Computed values

compound; space group; method; computed band gap [eV]
trigonal RbLaSe2; P-3m1, no. 164; B3LYP; 3.58